{"compound": "(010) orthorhombic As₂InK₂Li surface", "space_group": "Cmce, #64", "system": "7.8 Å thick", "method": "HSEsol", "electron affinity [eV]": 1.2}
{"compound": "BrPoRh", "system": "2D form", "method": "HISS", "electron affinity [eV]": 3.7}
{"compound": "(100) tetragonal InSb surface", "space_group": "P4₂/mnm, #136", "system": "11.9 Å thick", "method": "GAM", "electron affinity [eV]": 4.1, "measured": "InSb (F-43m): electron affinity 4.59 eV (300 K)"}
{"compound": "(112̄0) rhombohedral Al₃As₂InSb₂ surface", "space_group": "R3m, #160", "system": "8.5 Å thick", "method": "LDA", "electron affinity [eV]": 4.2}
{"compound": "Zr2Pt3Se10", "space_group": "C2/m", "system": "sheet, 2 layers", "method": "r2SCAN+D3(BJ)", "electron affinity [eV]": 4.8}
{"compound": "(100) orthorhombic GaIn₄N₅ surface", "space_group": "Imm2, #44", "system": "5.2 Å thick", "method": "r2SCAN+SOC", "electron affinity [eV]": 4.5}
{"compound": "Cu2MoSe4", "space_group": "I-42m", "system": "sheet, 1 layer", "method": "rVV10", "electron affinity [eV]": 4.4}
{"compound": "O₂Sr", "system": "thin film exposing the (100) face, around 10 angstroms thick, outermost oxygen swapped out for selenium", "method": "HSE06", "electron affinity [eV]": 3.1}
{"compound": "(112̄0) trigonal AlO₆RuSr surface", "space_group": "P312, #149", "system": "5.0 Å thick", "method": "HSE06", "electron affinity [eV]": 6.0}
{"compound": "(110) cubic CsH₆KSi surface", "space_group": "F4̄3m, #216", "system": "11.4 Å thick", "method": "SCAN", "electron affinity [eV]": 1.8}
{"compound": "(101̄1) trigonal Cd₂RaSb₂ surface", "space_group": "P3̄m1, #164", "system": "11.1 Å thick", "method": "r2SCAN", "electron affinity [eV]": 3.0}
{"compound": "(010) monoclinic FeNbO₆Sr₂ surface", "space_group": "P2₁/c, #14", "system": "11.1 Å thick", "method": "HISS", "remark": "not the ground state", "electron affinity [eV]": 3.3}
{"compound": "(010) orthorhombic Ca₂O₄Zr surface", "space_group": "Pbam, #55", "system": "19.6 Å thick", "method": "WC", "electron affinity [eV]": 0.9}
{"compound": "(112̄0) hexagonal AuCaSb surface", "space_group": "P6₃mc, #186", "system": "7.0 Å thick", "method": "AM05", "electron affinity [eV]": 3.5}
{"compound": "(100) tetragonal NiO₄Ta surface", "space_group": "I4₁md, #109", "system": "9.8 Å thick", "method": "PBEsol+U", "electron affinity [eV]": 7.0}
{"compound": "(010) orthorhombic Bi₂Ca₃HNa surface", "space_group": "Immm, #71", "system": "9.4 Å thick", "method": "PBEsol", "electron affinity [eV]": 2.2}
{"compound": "trigonal S₅TeZr₃", "space_group": "P31m, #157", "system": "2D form, 1 ML", "method": "rVV10", "electron affinity [eV]": 5.2}
{"compound": "(100) monoclinic Pd₂S₃Se surface", "space_group": "P2₁, #4", "system": "5.8 Å thick", "method": "HSE06", "electron affinity [eV]": 4.4}
{"compound": "monoclinic Ge₂SSe", "space_group": "P2₁/c, #14", "system": "2D form, 2-layer", "method": "HSE06", "electron affinity [eV]": 3.2}
{"compound": "(001) cubic IrPTe surface", "space_group": "P2₁3, #198", "system": "15.1 Å thick", "method": "LDA", "electron affinity [eV]": 4.9}
{"compound": "(010) monoclinic EuI₂ surface", "system": "8.1 Å thick", "method": "PBEsol", "electron affinity [eV]": 2.1}
{"compound": "(112̄0) rhombohedral LaSSeTl surface", "space_group": "R3m, #160", "system": "10.7 Å thick", "method": "LDA", "electron affinity [eV]": 3.0}
{"compound": "Cs2CrF6", "space_group": "Fm-3m", "system": "(110) surface, 6.3 Å film", "method": "BLYP", "electron affinity [eV]": 5.2}
{"compound": "(010) orthorhombic BiClMnS₂ surface", "space_group": "Pnma, #62", "system": "3.8 Å thick", "method": "HSE06", "remark": "not the ground state", "electron affinity [eV]": 3.8}
{"compound": "(001) orthorhombic Ag₂BaHfSe₄ surface", "space_group": "I222, #23", "system": "12.8 Å thick", "method": "HSE06", "electron affinity [eV]": 3.4}
{"compound": "(112̄0) hexagonal BaKSb surface", "space_group": "P6₃/mmc, #194", "system": "11.9 Å thick", "method": "r2SCAN", "electron affinity [eV]": 2.1}
{"compound": "(112̄0) hexagonal BrTl surface", "space_group": "P6₃/mmc, #194", "system": "11.2 Å thick", "method": "TASK", "electron affinity [eV]": 1.5}
{"compound": "(112̄0) rhombohedral Ba₄BrHN₂ surface", "space_group": "R3̄m, #166", "system": "8.0 Å thick", "method": "LDA", "electron affinity [eV]": 0.4}
{"compound": "Al5NP3As", "space_group": "Imm2", "system": "(100) surface, 7.5 Å film", "method": "r2SCAN", "electron affinity [eV]": 4.0}
{"compound": "(010) monoclinic Ag₂CdS₃SiTe surface", "space_group": "Cm, #8", "system": "11.8 Å thick", "method": "HSE06", "electron affinity [eV]": 4.0}
{"compound": "Br₂Ga", "system": "thin film exposing the (001) face, around 10 angstroms thick, outermost bromine swapped out for chlorine", "method": "r2SCAN+rVV10", "electron affinity [eV]": 3.6}
{"compound": "Ca3VN3", "space_group": "Cmcm", "system": "(001) surface, 10.0 Å film", "method": "r2SCAN", "electron affinity [eV]": 2.3}